Calculated properties

According to r²SCAN+rVV10//rev-vdW-DF2, the loss of one O atom from adsorbed CH3C(O)CHCCH to the Mo(321) surface, leaving CH3CCHCCH* and O* (remark: not checked against measurements) has a reaction energy for separately adsorbed reactants and products of -1.56 eV.

At the optB88-vdW//r²SCAN+rVV10 level, the reaction MoO2Cl2 → MoO2Cl* + Cl* at a full inhibitor layer of 3-hexyne (bound by hexyne → C6H9* + ½ H2; 3.0 per nm²), less one molecule per cell, on clean Pt(111) (1.67 nm² supercell) (remark: not checked against measurements) shows a reaction energy from the separated reactants to the adsorbed products of -1.22 eV.

At the r²SCAN+rVV10//rev-vdW-DF2 level, the reaction AlH(iPr-amd)* → AlH* + iPr-amd* on Al-terminated θ-CuAl2(001) (iPr-amd: N,N'-diisopropylacetamidinate) (remark: this method puts whole depositions too far uphill) shows a reaction energy for separately adsorbed reactants and products of -0.07 eV.

According to ωB97M-V//r²SCAN+rVV10, the reaction AsH3 → AsH2* + H* (with the H going to the surface's O) on OH-terminated amorphous HfO2 (6.7 OH nm⁻²) (1.19 nm² supercell) (remark: not checked against measurements; one patch of a glass that a learned potential made; other bonds change too) has a reaction energy from the separated reactants to the adsorbed products of 0.15 eV.

At the r²SCAN+rVV10//rev-vdW-DF2 level, the loss of one H atom from adsorbed HCHO to the Ru(0001) surface, leaving HCO* and H* (remark: not checked against measurements) shows a reaction energy for separately adsorbed reactants and products of -0.50 eV.

At the HSE06-D3(BJ)//r²SCAN+rVV10 level, the reaction OH* + Hacac → acac* + H2O (Hacac = acetylacetone (enol)) on amorphous Al2O3 with 7.2 OH per nm² (1.11 nm² cell) (remark: not checked against measurements; one patch of a glass that a learned potential made; other bonds change too; the slab has a lower form) shows a reaction energy from the separated reactants to the adsorbed products of -1.05 eV, a reaction energy from the separated reactants to the separated products of -0.29 eV and a product desorption energy of 0.76 eV.

According to RPBE//rev-vdW-DF2, OSiO(a) → SiO(a) + O(a) on RhAl(110)-Al/Rh (remark: not checked against measurements) has a reaction energy for separately adsorbed reactants and products of 0.64 eV.

At the optB88-vdW//rev-vdW-DF2 level, decomposition of adsorbed BHN(CH3)2 to adsorbed N(CH3)2 and adsorbed BH on the W(110) surface (remark: not checked against measurements) shows a reaction energy for separately adsorbed reactants and products of 0.32 eV.

According to rev-vdW-DF2//r²SCAN+rVV10, the reaction O-H* + HfCp(NMe2)3 → O-Hf(C5H5)(NMe2)2* + HNMe2 (HfCp(NMe2)3 = (cyclopentadienyl)tris(dimethylamido)hafnium) at a full inhibitor layer of 2,2,6,6-tetramethyl-3,5-heptanedione (enol) (bound by Hthd + OH* → C11H19O2* + H2O; 1.4 per nm²), less one molecule per cell, on OH-terminated amorphous SiO2 (4.1 OH nm⁻²) (1.45 nm² supercell) (remark: not checked against measurements; one patch of a glass that a learned potential made; the slab has a lower form) has a reaction energy from the separated reactants to the adsorbed products of -1.54 eV and a reaction energy from the separated reactants to the separated products of -1.46 eV.

According to rev-vdW-DF2, breakdown of Al(CH2CHCH2)(CH3)2 already adsorbed on Al/Ni-terminated NiAl(110) into Al(CH3)2* and CH2CHCH2* (remark: this method puts whole depositions too far uphill) has a reaction energy for separately adsorbed reactants and products of -0.15 eV.

At the rev-vdW-DF2 level, the reaction CHC* → C2* + H* on Al/Co-terminated CoAl(110) (remark: not checked against measurements; the program warned about an electronic state) shows a reaction energy for separately adsorbed reactants and products of 0.28 eV.

According to optB88-vdW//rev-vdW-DF2, the reaction AlH(CH3)Cl* → AlHCl* + CH3* on Al-terminated γ-TiAl(110) (remark: this method puts whole depositions too far uphill) has a reaction energy for separately adsorbed reactants and products of 0.40 eV.

According to optB88-vdW//rev-vdW-DF2, Al(N(CH3)2)3* + TiI4* → Al(N(CH3)2)3I* + TiI3* on the Al-terminated Al3Ti(110) surface (remark: this method puts whole depositions too far uphill) has a reaction energy for separately adsorbed reactants and products of 0.29 eV.

At the r²SCAN+rVV10//rev-vdW-DF2 level, the reaction Ir(EtCp)* + H* → Ir* + EtCpH* on Si-terminated IrSi(011) (axes b < a < c) (EtCpH: 1-ethylcyclopentadiene) (remark: this method puts whole depositions too far uphill) shows a reaction energy for separately adsorbed reactants and products of 1.41 eV.

According to ωB97M-V//r²SCAN+rVV10, the reaction [C2H3O2]* + Hf(OtBu)4 → OtBu* + [C2H3O2]Hf(OtBu)3 (Hf(OtBu)4 = tetrakis(tert-butoxo)hafnium) at a full inhibitor layer of acetic acid (bound by AcOH + NH2* → C2H3O2* + NH3; 4.3 per nm²), less one molecule per cell, on non-crystalline Si3N4 with 4.3 surface NH2 and 4.3 surface NH per square nanometer (1.16 nm² supercell) (remark: not checked against measurements; its edge-sharing tetrahedra may be unusually reactive; one patch of a glass that a learned potential made; the slab has a lower form) has a reaction energy from the separated reactants to the adsorbed products of -1.21 eV and a reaction energy from the separated reactants to the separated products of -0.45 eV.

According to optB88-vdW//rev-vdW-DF2, the decomposition of surface-bound Ru(CO)4 to surface-bound Ru(CO)3 and CO on aluminum-terminated RuAl(100) (remark: this method puts whole depositions too far uphill) has a reaction energy for separately adsorbed reactants and products of -0.66 eV.